Calculated properties

Q: What does GGA-PBE give for A15 Nb3Ge?
A: The bulk modulus is 174 GPa.